First-principles data

r2SCAN predicts that IrAsSe (#31) has a ΔHf of -0.6 eV atom⁻¹. r2SCAN predicts that IrNiLu2 (#225) has a ΔHf of -0.8 eV atom⁻¹. r2SCAN predicts that Cu4Ru4Ti5 (#139) has a ΔHf of -0.5 eV atom⁻¹. r2SCAN+rVV10 predicts that In5HgPt6 (#187) has a ΔHf of -0.5 eV atom⁻¹. r2SCAN predicts that Ga2Zn4CaGe2 (#123) has a ΔHf of -0.1 eV atom⁻¹. r2SCAN predicts that Nb5Te4 (#87) has a ΔHf of -0.4 eV atom⁻¹. r2SCAN+rVV10 gives Ba2PtCuP2 (P-6m2) a ΔHf of -1.0 eV atom⁻¹. r2SCAN+rVV10 gives TlI-type AgCl (Cmcm) a ΔHf of -0.7 eV atom⁻¹. Measurements on AgCl (cubic, Fm-3m) find a formation enthalpy of -127 kJ/mol (298 K).